Simulation summary

crystal	symmetry	theory	mean distance from the Br site to its 2 nearest neighbours [Å]
As$_2$P$_5$Br$_3$	Cm	PBE+D3(BJ)	2.682
In4BrSe2S	Cm	DFT (PBE)	2.846
CuTe$_2$Br	P2$_1$/c	PBE+D3(BJ)	2.486